At the DFT-PBE level, ordered W0.75Mo0.25Si2 in Cmmm, no. 65 shows an atomic volume of 13.7 Å^3/atom.
At the PBE+D3(BJ) level, Nb4SiTe4 in Pbam, no. 55 shows an atomic volume of 24.3 Å^3/atom.